First-principles data

Task: estimate the HSE06 (relaxed in HSE06) result for Cl on O's site in amorphous In-Ga-Zn oxide (In:Ga:Zn = 3:1:1) (mean over sites, Fermi level at the conduction band minimum, against ½Cl2 and ½O2) (remark: a learned potential made the glass; not checked against measurements; some sites trap no further electrons).
Answer: charged-state formation energy (q = +1) 1.47 eV

Q: What does HSE06 ΔSCF give for a C atom (bonded to 2 O at 1.37 to 1.39 Å and 2 Si at 1.90 to 1.92 Å; bonded to the added O; 0.5 Å into the 4H-SiC from the interface at the C face (000-1) of 4H-SiC) at interstitial O (charge 0; 0.5 Å into the 4H-SiC from the interface at the C face (000-1) of 4H-SiC) in a stack of nitrided 4H-SiC/SiO2 stack with (0001) and (000-1) interfaces (remark: atoms' shifts narrowly missed their lab check; one small model of the interface; a lower structure may be missing)?
A: The C 1s CLS vs. the mean BE inside defect-free 4H-SiC is 3.82 eV.

Task: estimate the HSE06-D3//r2SCAN+rVV10 result for hexafluoroacetylacetone (enol) adsorbed on dried amorphous SiO2, with strained, exposed Si and 1.4 free OH per nm² (coverage 0.69 per nm², reacted: split into C5HO2F6 (on Si) and H (on O), 1 O-H bond opened) (remark: the same calculation in r2SCAN+rVV10 missed its lab check; one small patch, and a learned potential made the glass; the surface is metastable, as it has a lower form; other products may be lower).
Answer: reactive adsorption energy from the gas (negative if exothermic) -2.64 eV

Task: estimate the transition-state theory with Eckart tunneling on PBE0-D3(BJ)//ωB97X-D3(BJ) result for the homogeneous gas reaction in which IrF6 and AlCl3 swap ligands to yield IrClF5 and AlCl2F (remark: not checked against measurements; the pair may be trapped as a complex; strong spin-orbit coupling is left out).
Answer: log10 k_HPL at 100 °C (k in cm³/molecule/s) -19.8, log10 k_HPL at 200 °C (k in cm³/molecule/s) -18.5, log10 k_HPL at 300 °C (k in cm³/molecule/s) -17.6 and log10 k_HPL at 400 °C (k in cm³/molecule/s) -16.9